According to TM, β-oxygen (under biaxial strain of +2% in the (0001) plane) has a maximum local spin moment of 0.801 Bohr magnetons.
According to PBEsol+SOC, NiEu [Cmcm, no. 63] (with the lattice vectors of EuPd) has a maximum local spin moment of 6.504 Bohr magnetons and a largest single-atom μ_orb (magnitude) of 0.491 Bohr magnetons.
According to r2SCANh, NiTeMoO6 [P21212, no. 18] (remark: not the ground state) has a maximum local spin moment of 1.735 Bohr magnetons.
At the HSEsol level, FeTaTe2 [P3m1, no. 156] (magnetic ordering: UUD) shows a maximum local spin moment of 2.534 Bohr magnetons.
At the DFT (LDA) level, V2SnHf2S10 [P-3m1, no. 164] shows a maximum local spin moment of 1.067 Bohr magnetons.
At the DFT-PBEsol level, AmO2 [I41/amd] shows a maximum local spin moment of 5.254 Bohr magnetons.
According to DFT (LDA), ReTe2 (rhenium ditelluride) [P-6m2, no. 187] (with the lattice vectors of WTe2) (remark: doubtful) has a maximum local spin moment of 0.321 Bohr magnetons.
According to r2SCAN+rVV10, SnMnS4 [P2/m, no. 10] (↑↓↑↓ spin stacking of (100) planes) has a maximum local spin moment of 3.236 Bohr magnetons and an energy relative to the FM-initialized state of 3.35 meV per Mn atom.